Simulation summary

GGA-PBEsol gives Al3CoPt2 in No. 123 (remark: without LO-TO splitting) a highest optical phonon frequency at Γ of 353 cm-1.